Within LAK on r2SCAN geometries, an O atom (bonded to 1 In and 2 Ga; to 2 In and 2 Ga without the defect; 2.59 Å from the defect) at an O vacancy holding one H (charge -1; as H on metal; the missing O was bonded to 2 In, 1 Ga and 1 Zn; nearest metals In at 2.0 Å, In at 2.2 Å, Ga at 2.2 Å, Zn at 2.3 Å and Ga at 3.5 Å) in amorphous In-Ga-Zn oxide (In:Ga:Zn = 1:3:2) (remark: such values missed their lab check; a learned potential made the glass; metals trap two of the electrons, and in HSE06 such forms are almost never as stable as charge +1) is found to have a ¹⁷O C_Q of 5.36 MHz.
Within RPBE, the bcc W(110) / 7 O atoms per nm² / fcc Cu(111) junction (listed from the bottom up, matched at 14:18 surface cells, strained by up to 1.3%, each crystal's close-packed rows turned from the last one's by 6°) (remark: the same calculation in r2SCAN missed its lab check; an idealized interface) is found to have a work of separation at the weakest cut of 1.21 J/m².
Within r2SCAN+rVV10 with HSE06 band edges, interstitial Cr in As2Se3 [C2/m] (remark: a lower state may be missing; a further charge may be stable; this method missed its lab check) is found to have a most positive stable charge of 3 e.
Within rev-vdW-DF2//r2SCAN+rVV10, tricarbonyl(2,3-dimethylbutadiene)ruthenium adsorbed on amorphous Si2N2O with 1.7 NH2, 3.4 OH and 3.4 NH per nm² (coverage 0.85 per nm², intact) (remark: not checked against measurements; one small patch, and a learned potential made the glass; the surface is metastable, as it has a lower form) is found to have an Ead (negative values indicate attraction to the surface) of -0.69 eV.